formula  space group  functional  remark  orientationally averaged effective hole mass (harmonic average) [m_e]
BrCsGeO6  P312  PBEsol  doubtful: two programs disagree under PBEsol  7.283